Computed values

Within DFT-PBE, Li6CaCl8 (Fm-3m) (remark: doubtful: it includes the strain energy of another functional's geometry) is found to have an E$_{f}$ of -1.91 eV atom⁻¹.
CaGa$_{5}$ (#216) was studied in MACE-MPA-0 (machine-learned potential), where its E$_{f}$ equals -0.22 eV atom⁻¹.
Within DFT-r2SCAN, IrNiCu$_{2}$Al$_{4}$ (#47) (remark: doubtful: it includes the strain energy of another functional's geometry) is found to have an E$_{f}$ of -0.55 eV atom⁻¹.
ordered Sn$_{0.5}$Ge$_{0.5}$Te (#31) was studied in PET-MAD-S 1.6 (machine-learned potential) (remark: doubtful: it includes the strain energy of another functional's geometry), where its E$_{f}$ equals -0.12 eV atom⁻¹.
Within SevenNet-l3i5 (machine-learned potential), Mg$_{3}$CdZn$_{2}$O$_{6}$ (#156) is found to have an E$_{f}$ of -1.94 eV atom⁻¹.
Within SevenNet-l3i5 (machine-learned potential), ordered Ta$_{0.25}$Nb$_{0.75}$O$_{2}$ (#10) is found to have an E$_{f}$ of -2.46 eV atom⁻¹.
CrFeO3 (R-3) was studied in DFT-PBE, where its E$_{f}$ equals -1.64 eV atom⁻¹.
AuTlAsCl (#156) was studied in DFT (LDA) (remark: doubtful: it relaxed to a cell whose proportions differ from the given one's by over 8%), where its E$_{f}$ equals -0.07 eV atom⁻¹.
MgCd2ZnO4 (P3m1) was studied in DFT-PBEsol, where its E$_{f}$ equals -1.49 eV atom⁻¹.
ordered In$_{0.75}$Ga$_{0.25}$Te$_{0.25}$Se$_{0.75}$ (#156) was studied in PET-OMat-S+D3(BJ) (machine-learned potential), where its E$_{f}$ equals -0.42 eV atom⁻¹.
Within PBE+D3(BJ), Mg$_{2}$PBr (#160) is found to have an E$_{f}$ of -0.79 eV atom⁻¹.
AuInCr4Se8 (F-43m) was studied in MACE-MPA-0 (machine-learned potential), where its E$_{f}$ equals -0.49 eV atom⁻¹.
ordered Cd$_{0.5}$Hg$_{0.5}$S$_{0.5}$Te$_{0.5}$ (#156) was studied in DFT-PBE (remark: doubtful: it includes the strain energy of another functional's geometry), where its E$_{f}$ equals -0.30 eV atom⁻¹.
Within TPSS, LiPtCdGa (#216) is found to have an E$_{f}$ of -0.47 eV atom⁻¹.
Within SevenNet-0 (machine-learned potential), BaAl$_{2}$HfO$_{6}$ (#44) is found to have an E$_{f}$ of -2.97 eV atom⁻¹.
Within r2SCAN+rVV10, hexagonal VReS4 (P-6m2, no. 187) (remark: doubtful: it includes the strain energy of another functional's geometry) is found to have an E$_{f}$ of -0.76 eV atom⁻¹.
TaSnSi8C10 (R3m) was studied in DFT-PBEsol, where its E$_{f}$ equals -0.02 eV atom⁻¹.
SrNi$_{2}$Ga$_{9}$ (#191) was studied in DFT-PBE, where its E$_{f}$ equals -0.30 eV atom⁻¹.
Within DFT-PBE, L12 Ni$_{3}$Pt (#221) (remark: doubtful: it includes the strain energy of another functional's geometry) is found to have an E$_{f}$ of -0.05 eV atom⁻¹.
In the lab, CsH2PO4 (P21/m) shows a formation enthalpy of -374 kcal/mol, or -2.027 eV/atom (298 K). Within DFT-PBE, CsH2PO4 (P21) is found to have an E$_{f}$ of -1.86 eV atom⁻¹.
AuPdZn$_{2}$ (#225) was studied in PET-MAD-S 1.6 (machine-learned potential), where its E$_{f}$ equals -0.41 eV atom⁻¹.
Within DFT-PBE, Ba$_{2}$SnTiO$_{6}$ (#25) is found to have an E$_{f}$ of -2.63 eV atom⁻¹.
Within SevenNet-l3i5 (machine-learned potential), Sr4Te3Se (Pm-3m) is found to have an E$_{f}$ of -1.80 eV atom⁻¹.
When NiTiO3 (R-3) is measured, the formation enthalpy is -1202.4 kJ/mol (298 K). ilmenite NiTiO3 (R-3) was studied in DFT-PBEsol (remark: doubtful: it includes the strain energy of another functional's geometry), where its E$_{f}$ equals -2.10 eV atom⁻¹.